Calculated properties

| Formula | Symmetry | System | Functional | Remark | Result | experiment |
|---|---|---|---|---|---|---|
| Li3Ru4O9 | C2/m | - | r2SCAN | - | volume per atom 10.0 A^3/atom | - |
| orthorhombic Ca2RuO3Cl | Pmc21, orthorhombic | double counting: following, kelvin: 600 | PBEsol+DMFT at 600 K, paramagnetic | - | paramagnetic DFT+DMFT gap 0.3 eV; largest long-time local moment (z component, paramagnetic DMFT) 0.9 Bohr magnetons; maximum root-mean-square z component of the instantaneous local moment in DMFT 1.40 Bohr magnetons | - |
| rhombohedral KSb(BO3)2 | R-3c, rhombohedral | - | r2SCAN | - | bulk elastic modulus 65 GPa | - |
| tetragonal Pr6Fe13Sb | I4/mcm, tetragonal | - | r2SCAN | 4f moments left out | magnetic moment per atom 0.00 μB per atom | - |
| monoclinic CoHfF6 | P21/c, monoclinic | - | r²SCAN+U | - | ρ 4.81 g/cc; E_compound − E_competing phases 16 meV atom⁻¹ | - |
| rhombohedral W3AsTe5 | R-3m, rhombohedral | - | r²SCAN+rVV10 | - | computed bandgap 0.84 eV | - |
| tetragonal BaCuSn | P4/nmm, tetragonal | - | PBE | - | magnetic moment per atom 0.00 μB per atom | - |
| orthorhombic ScFeCo2B2 | Cmmm, orthorhombic | - | PBE | - | magnetic moment per atom 0.20 μB per atom | - |
| orthorhombic La3AuSb2Te3 | Pmmn, orthorhombic | - | r2SCAN | - | ρ 7.46 g/cc; E_compound − E_competing phases 35 meV atom⁻¹; atomisation energy per atom 4.44 eV/atom; electronic density of states at the Fermi level N(EF) 0.15 per eV per atom | - |
| orthorhombic CsCaP3O9 | Pnma, orthorhombic | - | r²SCAN+rVV10 | - | ΔHf -2.67 eV/atom | - |
| tetragonal LiWF5 | P4/n, tetragonal | - | r2SCAN | - | largest atomic magnetic moment 0.87 Bohr magnetons; volume magnetization μ0M 0.00 T; energy of the lowest non-ferromagnetic order relative to the ferromagnetic state -80 meV per magnetic atom | - |
| trigonal CrTiBr6 | P-31c, trigonal | - | r²SCAN+rVV10 | - | largest atomic magnetic moment 2.87 Bohr magnetons; volume magnetization μ0M 0.00 T; energy of the lowest non-ferromagnetic order relative to the ferromagnetic state -6 meV per magnetic atom | - |
| hexagonal PdO2 | P63mc, hexagonal | start: r²SCAN | G0W0@r²SCAN | - | smallest vertical quasi-particle gap at the G₀W₀ level with an r²SCAN reference 2.47 eV; energy difference between the lowest direct and fundamental quasiparticle gaps (G₀W₀, r²SCAN starting point) 0.39 eV | - |
| PbCdSe2 | Pnma | - | r²SCAN+rVV10 | - | ΔHf -0.64 eV/atom | - |
| orthorhombic LuAgSe2 | P212121, orthorhombic | - | r²SCAN+D4 | - | magnetic moment per atom 0.00 μB per atom | - |
| tetragonal Sr(OH)F | P4/nmm, tetragonal | - | r²SCAN+rVV10 | - | ρ 4.46 g/cc; atomisation energy per atom 4.87 eV/atom | - |
| Ti4VGaTe2 | I4/mcm | - | r2SCAN | - | bulk elastic modulus 121 GPa | - |
| BaLu2Te4 | C2/m | - | HSE06 | - | computed Eg^dir 1.68 eV | - |
| orthorhombic CuHgSeI | Pna21, orthorhombic | - | HSE06 | - | computed Eg^dir 1.58 eV | - |
| Sm3Ir4Ga4 | Immm | - | PBE | 4f moments left out | magnetic moment per atom 0.00 μB per atom | - |
| orthorhombic Cs2TeSe4 | Cmcm, orthorhombic | - | G0W0 with spin-orbit coupling | - | computed bandgap 1.98 eV | - |
| monoclinic FeTiO3(OH) | Pc, monoclinic | - | r²SCAN+U | - | bulk elastic modulus 175 GPa | - |
| orthorhombic ZnFeF4 | Cmmm, orthorhombic | - | r²SCAN+U | - | ΔHf -2.56 eV/atom | - |
| monoclinic Sr3EuN2Cl2 | Cm, monoclinic | - | r2SCAN | - | magnetic moment per atom 0.88 μB per atom | - |
| orthorhombic Rb2SiAs2 | Ibam, orthorhombic | - | HSEsol | - | ΔHf -0.52 eV/atom | - |
| monoclinic PdBr2 | C2/m, monoclinic | - | optB86b-vdW | - | ρ 5.46 g/cc; E_compound − E_competing phases 41 meV atom⁻¹ | PdBr2 (amorphous): density = 5.173 g/cm³ (288 K) |
| hexagonal CoRh | P-6m2, hexagonal | - | r2SCAN | - | magnetic moment per atom 1.37 μB per atom | - |
| Cs2K3Zn5As5 | Amm2 | - | r²SCAN+rVV10 | - | magnetic moment per atom 0.00 μB per atom | - |
| orthorhombic CaCu2Ga | Pmma, orthorhombic | - | r2SCAN | - | ρ 5.61 g/cc; E_compound − E_competing phases 21 meV atom⁻¹; atomisation energy per atom 3.46 eV/atom; electronic density of states at the Fermi level N(EF) 0.39 per eV per atom | - |
| VNi5Be2 | P4/mmm | - | r2SCAN | - | volume per atom 9.8 A^3/atom | - |
| cubic Hf2MnIr | Fm-3m, cubic | - | r2SCAN | - | magnetic moment per atom 0.00 μB per atom | - |
| monoclinic KPdIrF7 | C2/c, monoclinic | - | r2SCAN | - | magnetic moment per atom 0.00 μB per atom | - |